* amorphous oxide of In and Ga in the atomic ratio 1:1, O atom (bonded to 2 In and 2 Ga at 2.01 to 2.11 Å), defect-free, melt-quenched sample 6: HSE06 on r2SCAN geometries (remark: such values missed their lab check; a learned potential made the glass) quadrupole coupling C_Q of ¹⁷O 2.35 MHz
* glassy Ga2O3, O atom (bonded to 4 Ga; to 3 Ga without the defect; 3.77 Å from the defect) at interstitial H (charge -1; as H on metal; nearest metals Ga at 1.6 Å, Ga at 1.8 Å, Ga at 2.8 Å, Ga at 2.9 Å and Ga at 3.0 Å): r2SCAN (remark: such values missed their lab check; a learned potential made the glass; usually not the lowest form at this charge) quadrupole coupling C_Q of ¹⁷O -1.67 MHz, field-gradient asymmetry η 0.67
* amorphous In-Ga oxide (In:Ga = 3:1), O atom (bonded to 3 In and 1 Ga; 3.89 Å from the defect) at an O vacancy holding one H (charge +1; as H on metal; the missing O was bonded to 3 In and 1 Ga; nearest metals In at 2.0 Å, In at 2.1 Å, Ga at 2.1 Å, In at 2.7 Å and Ga at 3.7 Å): r2SCAN (remark: such values missed their lab check; a learned potential made the glass) quadrupole coupling C_Q of ¹⁷O 1.48 MHz, field-gradient asymmetry η 0.46
* amorphous In-Ga-Zn oxide (In:Ga:Zn = 3:2:1), O atom (bonded to 3 In and 1 Ga; 2.59 Å from the defect) at interstitial H (charge -1; as a hydroxyl; nearest metals In at 2.6 Å, Ga at 2.6 Å, In at 2.6 Å, In at 2.6 Å and Ga at 2.9 Å): LAK on r2SCAN geometries (remark: such values missed their lab check; a learned potential made the glass; it may ionize in a larger cell; metals trap two of the electrons, and in HSE06 such forms are almost never as stable as charge +1) quadrupole coupling C_Q of ¹⁷O -2.82 MHz
* amorphous In-Ga-Zn oxide (In:Ga:Zn = 1:3:6), O atom (bonded to 1 In, 1 Ga and 2 Zn; to 1 Ga and 2 Zn without the defect; 3.92 Å from the defect) at interstitial H (charge -1; as H on metal; nearest metals Zn at 1.7 Å, Zn at 1.8 Å, Zn at 1.9 Å, Zn at 2.4 Å and Ga at 3.1 Å): LAK on r2SCAN geometries (remark: such values missed their lab check; a learned potential made the glass; usually not the lowest form at this charge; includes a lasting rearrangement of the glass) quadrupole coupling C_Q of ¹⁷O -3.01 MHz
* amorphous oxide of Ga and Zn in the atomic ratio 5:1, O atom (bonded to 3 Ga; 3.74 Å from the defect) at interstitial H (charge +1; as a hydroxyl; nearest metals Ga at 2.3 Å, Ga at 2.4 Å, Ga at 2.7 Å, Ga at 2.9 Å and Ga at 3.1 Å): LAK on r2SCAN geometries (remark: such values missed their lab check; a learned potential made the glass) quadrupole coupling C_Q of ¹⁷O 5.18 MHz
* amorphous oxide of In and Zn in the atomic ratio 2:1, O atom (bonded to 4 In; 3.21 Å from the defect) at two interstitial H from a split H2 (charge 0; as one H on metal and a hydroxyl; the metals nearest to either H are Zn at 1.7 Å, In at 2.1 Å, In at 2.6 Å, In at 2.8 Å and In at 2.9 Å): LAK on r2SCAN geometries (remark: such values missed their lab check; a learned potential made the glass; the sign means little, as η is near 1) quadrupole coupling C_Q of ¹⁷O -1.64 MHz
* amorphous oxide of Ga and Zn in the atomic ratio 2:1, O atom (bonded to 2 Ga and 1 Zn at 1.85 to 1.97 Å), defect-free, melt-quenched sample 5: HSE06 on r2SCAN geometries (remark: such values missed their lab check; a learned potential made the glass) quadrupole coupling C_Q of ¹⁷O 5.38 MHz
* amorphous oxide of Ga and Zn in the atomic ratio 1:5, O atom (of a hydroxyl; neighbours Zn at 1.98 Å (which has 4 O), Zn at 2.07 Å (5 O), Zn at 2.40 Å (5 O); H at 0.977 Å; 0.98 Å from the defect) at interstitial H (charge +1; as a hydroxyl; nearest metals Zn at 2.4 Å, Zn at 2.5 Å, Zn at 2.6 Å, Zn at 2.8 Å and Zn at 2.8 Å): LAK on r2SCAN geometries (remark: such values missed their lab check; a learned potential made the glass; the sign means little, as η is near 1) quadrupole coupling C_Q of ¹⁷O -5.42 MHz, field-gradient asymmetry η 0.93
* amorphous oxide of In and Ga in the atomic ratio 1:5, O atom (neighbours Ga at 1.87 Å (which has 4 O), Ga at 1.93 Å (4 O), Ga at 1.95 Å (5 O); 2.26 Å from the defect) at an O vacancy (charge 0; the missing O was bonded to 1 In and 2 Ga; nearest metals Ga at 1.6 Å, Ga at 2.1 Å, In at 2.2 Å, Ga at 3.0 Å and Ga at 3.3 Å): LAK on r2SCAN geometries (remark: such values missed their lab check; a learned potential made the glass) quadrupole coupling C_Q of ¹⁷O 5.36 MHz, field-gradient asymmetry η 0.53
* a-InGaZnO (In:Ga:Zn = 2:1:3), O atom (bonded to 4 In at 2.14 to 2.30 Å), defect-free, melt-quenched sample 4: r2SCAN (remark: such values missed their lab check; a learned potential made the glass) quadrupole coupling C_Q of ¹⁷O 2.28 MHz, field-gradient asymmetry η 0.77
* amorphous In-Ga oxide (In:Ga = 1:2), O atom (bonded to 1 In and 2 Ga at 1.87 to 2.14 Å), defect-free, quenched sample 8: HSE06 on r2SCAN geometries (remark: such values missed their lab check; a learned potential made the glass) quadrupole coupling C_Q of ¹⁷O 2.96 MHz